Calculated properties

Compound, Case, Method, Remark, Result
crystalline silicon (Fd-3m) with 3.9×10²⁰ cm⁻³ of antimony impurities occupying 0.781% of the lattice sites, "regularly spaced neutral dopants, constrained to the pristine r2SCAN cell", r2SCAN, not checked against measurements, spin–orbit coupling (SOC) contribution to the Fermi level position above the conduction band bottom for rigid-band filling of the pure host to the same electron density 0.000 eV
2H-phase WS2 (P63/mmc) with 1.56% N-for-S substitution (dopant concentration 5.7×10²⁰ cm⁻³), "periodically doped layered bulk, dopants neutral, r2SCAN+rVV10 cell kept as before doping", r²SCAN on r²SCAN+rVV10 geometries, not checked against measurements, (E_VBM − EF)_SOC − (E_VBM − EF)_noSOC for the rigid-band pristine host with the same number of holes -0.001 eV
4H-SiC (P63mc) with P on 2.78% of the C sites (1.3×10²¹ cm⁻³), "periodic array of neutral dopants, site beside 4 Si (hexagonal), at the undoped r2SCAN lattice, site symmetry 3m", r2SCAN, "not checked against measurements; another form is close in energy, and other methods may prefer it", spin–orbit coupling (SOC) contribution to the Fermi level position above the conduction band bottom for rigid-band filling of the pure host to the same electron density 0.000 eV
"Zr-substituted ZnO (P63mc, Zn-site dopant fraction 6.25%, dopant concentration 2.6×10²¹ cm⁻³)", "regularly spaced neutral dopants, constrained to the pristine r2SCAN cell", r2SCAN, not checked against measurements, spin–orbit coupling (SOC) contribution to the Fermi level position above the conduction band bottom for rigid-band filling of the pure host to the same electron density 0.001 eV
SnO2 (P42/mnm) doped on the Sn site at an atomic ratio Sb/(Sb+Sn) of 4.17% (1.1×10²¹ cm⁻³), "regularly spaced neutral dopants, constrained to the pristine r2SCAN cell", r2SCAN, not checked against measurements, spin–orbit coupling (SOC) contribution to the Fermi level position above the conduction band bottom for rigid-band filling of the pure host to the same electron density -0.001 eV
3C-SiC crystal (F-43m) with 3.0×10²¹ arsenic atoms per cubic centimeter incorporated on 6.25% of its silicon sites, "regularly spaced neutral dopants, constrained to the pristine r2SCAN cell", r2SCAN, not checked against measurements, spin–orbit coupling (SOC) contribution to the Fermi level position above the conduction band bottom for rigid-band filling of the pure host to the same electron density 0.000 eV
tin-doped GaAs (F-43m) with a dopant concentration of 3.4×10²⁰ atoms/cm³ (1.56% of the gallium replaced), "regularly spaced neutral dopants, constrained to the pristine r2SCAN cell", r2SCAN, not checked against measurements, spin–orbit coupling (SOC) contribution to the Fermi level position above the conduction band bottom for rigid-band filling of the pure host to the same electron density -0.001 eV
"Al-substituted Si3Ge (P-4m2, 1.56% of Ge atoms replaced, dopant density 1.9×10²⁰ cm⁻³)", "ordered alloy phase, periodic dopants in the neutral charge state, lattice vectors of the r2SCAN-relaxed undoped host", r2SCAN, not checked against measurements, (E_VBM − EF)_SOC − (E_VBM − EF)_noSOC for the rigid-band pristine host with the same number of holes 0.035 eV
indium-doped SiGe (F-43m) with a dopant concentration of 8.7×10²⁰ atoms/cm³ (3.7% of the silicon replaced), "ordered alloy phase, periodic dopants in the neutral charge state, lattice vectors of the r2SCAN-relaxed undoped host", r2SCAN, not checked against measurements, (E_VBM − EF)_SOC − (E_VBM − EF)_noSOC for the rigid-band pristine host with the same number of holes 0.055 eV
SnO2 (P42/mnm) doped on the Sn site at an atomic ratio Mo/(Mo+Sn) of 4.17% (1.1×10²¹ cm⁻³), "regularly spaced neutral dopants, constrained to the pristine r2SCAN cell", r2SCAN, "not checked against measurements; dopant states pin the Fermi level, so the carrier count is an estimate", spin–orbit coupling (SOC) contribution to the Fermi level position above the conduction band bottom for rigid-band filling of the pure host to the same electron density 0.000 eV
2H-phase MoTe2 (P63/mmc) with 3.12% Ta-for-Mo substitution (dopant concentration 4.1×10²⁰ cm⁻³), "periodically doped layered bulk, dopants neutral, r2SCAN+rVV10 cell kept as before doping", r²SCAN on r²SCAN+rVV10 geometries, not checked against measurements, (E_VBM − EF)_SOC − (E_VBM − EF)_noSOC for the rigid-band pristine host with the same number of holes -0.017 eV
"As-doped 3C-SiC (F-43m, 7.6×10²⁰ cm⁻³, 1.56% of Si sites substituted)", "regularly spaced neutral dopants, constrained to the pristine r2SCAN cell", r2SCAN, not checked against measurements, spin–orbit coupling (SOC) contribution to the Fermi level position above the conduction band bottom for rigid-band filling of the pure host to the same electron density 0.000 eV
4H-SiC (P63mc) with a substitutional Ga concentration of 1.0×10²¹/cm³ (2.08% of Si lattice sites), "periodic array of neutral dopants, site beside 4 C (hexagonal), at the undoped r2SCAN lattice, site symmetry 3m", r2SCAN, "not checked against measurements; another form is close in energy, and other methods may prefer it", (E_VBM − EF)_SOC − (E_VBM − EF)_noSOC for the rigid-band pristine host with the same number of holes 0.004 eV
magnesium-doped InAs (F-43m) with a dopant concentration of 5.6×10²⁰ atoms/cm³ (3.12% of the indium replaced), "periodic neutral dopants, pristine r2SCAN+rVV10 cell", r2SCAN, not checked against measurements, (E_VBM − EF)_SOC − (E_VBM − EF)_noSOC for the rigid-band pristine host with the same number of holes 0.095 eV
"In2O3 (cubic, Ia-3) with a substitutional Cl content of 9.5×10²⁰/cm³ (2.08% of O lattice sites)", "regularly spaced neutral dopants, constrained to the pristine r2SCAN cell", r2SCAN, not checked against measurements, spin–orbit coupling (SOC) contribution to the Fermi level position above the conduction band bottom for rigid-band filling of the pure host to the same electron density -0.001 eV
3C-SiC crystal (F-43m) with 1.8×10²¹ aluminum atoms per cubic centimeter incorporated on 3.7% of its silicon sites, "regularly spaced neutral dopants, constrained to the pristine r2SCAN cell", r2SCAN, not checked against measurements, (E_VBM − EF)_SOC − (E_VBM − EF)_noSOC for the rigid-band pristine host with the same number of holes 0.005 eV
silicon-doped InAs (F-43m) with a dopant concentration of 5.6×10²⁰ atoms/cm³ (3.12% of the indium replaced), "periodic neutral dopants, pristine r2SCAN+rVV10 cell", r2SCAN, not checked against measurements, spin–orbit coupling (SOC) contribution to the Fermi level position above the conduction band bottom for rigid-band filling of the pure host to the same electron density -0.003 eV
GaAs (F-43m) with Ge on 3.12% of the Ga sites (6.9×10²⁰ cm⁻³), "periodic array of neutral dopants, at the undoped r2SCAN lattice", r2SCAN, not checked against measurements, spin–orbit coupling (SOC) contribution to the Fermi level position above the conduction band bottom for rigid-band filling of the pure host to the same electron density -0.001 eV
tellurium-doped InAs (F-43m) with a dopant concentration of 5.6×10²⁰ atoms/cm³ (3.12% of the arsenic replaced), "periodic neutral dopants, pristine r2SCAN+rVV10 cell", r2SCAN, not checked against measurements, spin–orbit coupling (SOC) contribution to the Fermi level position above the conduction band bottom for rigid-band filling of the pure host to the same electron density -0.003 eV
sulfur-doped InP (F-43m) with a dopant concentration of 6.1×10²⁰ atoms/cm³ (3.12% of the phosphorus replaced), "periodic neutral dopants, pristine r2SCAN+rVV10 cell", r2SCAN, not checked against measurements, spin–orbit coupling (SOC) contribution to the Fermi level position above the conduction band bottom for rigid-band filling of the pure host to the same electron density -0.003 eV
"2H-WSe2:Nb (P63/mmc, 12.5% W-site substitution, [Nb] = 2.0×10²¹ cm⁻³)", "periodically doped layered bulk, dopants neutral, r2SCAN+rVV10 cell kept as before doping", r²SCAN on r²SCAN+rVV10 geometries, not checked against measurements, (E_VBM − EF)_SOC − (E_VBM − EF)_noSOC for the rigid-band pristine host with the same number of holes -0.028 eV
In2O3 (space group Ia-3) with 4.17% of the O atoms replaced by F (1.9×10²¹ cm⁻³), "regularly spaced neutral dopants, constrained to the pristine r2SCAN cell", r2SCAN, not checked against measurements, spin–orbit coupling (SOC) contribution to the Fermi level position above the conduction band bottom for rigid-band filling of the pure host to the same electron density -0.002 eV
"Sb-substituted Si3Ge (P-4m2, 2.08% of Si atoms replaced, dopant density 7.5×10²⁰ cm⁻³)", "ordered alloy, periodic array of neutral dopants, site beside 2 Si and 2 Ge, at the undoped r2SCAN lattice, site symmetry mm2", r2SCAN, "not checked against measurements; another form is close in energy, and other methods may prefer it", spin–orbit coupling (SOC) contribution to the Fermi level position above the conduction band bottom for rigid-band filling of the pure host to the same electron density 0.000 eV
GaAs (F-43m) with Zn on 3.7% of the Ga sites (8.1×10²⁰ cm⁻³), "periodic array of neutral dopants, at the undoped r2SCAN lattice", r2SCAN, not checked against measurements, (E_VBM − EF)_SOC − (E_VBM − EF)_noSOC for the rigid-band pristine host with the same number of holes 0.097 eV